Computed values

crystal; functional; areal energy density of the interface [J m-2]
SiGe(110) with a SrGe overlayer; r²SCAN; 0.619
AlAs(001) with an ErSi overlayer; r²SCAN; -0.340
InAlAs2(001) with a Gd overlayer; r²SCAN; -3.51
GaSb(001) with a HfB2 overlayer; r²SCAN; 2.31
CdS(10-10) with a Pd overlayer; r²SCAN; 0.631
Pd2Si on SiGe(110); r²SCAN; 1.00
Cd2SeTe(001) with a ZrGe2 overlayer; r²SCAN; 0.195
Au on GaP(110); r²SCAN; 0.666
InP(110) with a NiSi overlayer; r²SCAN; 0.957
Ho on InAs(110); r²SCAN; -3.38
GaAs(001) with an YAs overlayer; r²SCAN; 0.901
HfSi2 on Si(110); r²SCAN; 1.25
Pt2Ge on InAlP2(110); r²SCAN; 0.341
GaSb(001) with an YSi overlayer; r²SCAN; -0.0523
Si(111) with a WGe2 overlayer; r²SCAN; 0.998
InAlP2(001) with a Dy overlayer; r²SCAN; -2.91
CdSe(000-1) with a Gd overlayer; r²SCAN; -3.25
In2AsP(001) with a Ti2AlN overlayer; r²SCAN; -0.675
Pd2Ge on InGaAs2(001); r²SCAN; 0.966
Si(110) with a Pd overlayer; r²SCAN; -4.03
GaSb(110) with a Ru overlayer; r²SCAN; 1.01
WSi2 on GaSb(110); r²SCAN; 1.89
Ge(111) with a Lu3Si5 overlayer; r²SCAN; 0.303
Hf on BeTe(001); r²SCAN; 0.303